DFT results

GaSb (space group Pa-3), (001) surface, 11.3 Å film / LDA / WF: 4.4 eV; vs experimental value: GaSb (cubic, F-43m): work function = 4.76 eV (300 K)
PtS, (101) film, about 9 Å thick, with Te for the outermost S / optB88-vdW / WF: 5.0 eV
(11-20) AuCuSn2 surface (space group P-3m1), film thickness 8.5 Å / PBEsol / WF: 4.6 eV
(11-20) Ti4C3N surface (space group R-3m), film thickness 7.6 Å / PBE / WF: 3.7 eV
niobium diselenide (NbSe2), P at the Se position in a sheet, +0.5% in-plane biaxial strain, 12.5% P doping / PBEsol / WF: 5.1 eV
(11-20) CdSnSb2 surface (space group R3m), film thickness 7.1 Å / PBE / WF: 4.7 eV
SrHg, slab model of the (110) surface, t ≈ 8 Å, outermost Sr atoms replaced with Lu / PBE+D3(BJ) / WF: 3.4 eV
PbSnO2 (space group P4mm), nanosheet, 4 ML / rev-vdW-DF2 (remark: doubtful) / WF: 2.3 eV
(110) ordered Zr0.5Hf0.5N surface (space group P4/mmm), film thickness 9.0 Å / PBEsol / WF: 2.2 eV
Cu2Al3, slab model of the (010) surface, roughly 9 Å in thickness, a {331} face of the cubic parent, outermost aluminum substituted with tin / r²SCAN / WF: 4.3 eV
(010) ordered In0.5Ga0.5Sb surface (space group Cm), film thickness 11.4 Å / LDA / WF: 4.4 eV
(001) B20-type manganese monogermanide surface, film thickness 9.4 Å / PBE / WF: 4.2 eV
(11-20) MoRu surface (space group P-6m2), film thickness 9.7 Å / PBE / WF: 4.3 eV
(10-11) AlCu surface (space group R-3m), film thickness 4.8 Å / r²SCAN / WF: 4.5 eV
NbMoS4 (space group Cm), sheet, 2 layers / optB88-vdW / WF: 6.2 eV
L12 Pd3Fe (space group Pm-3m), (111) surface, 4.4 Å film / PBE / WF: 5.0 eV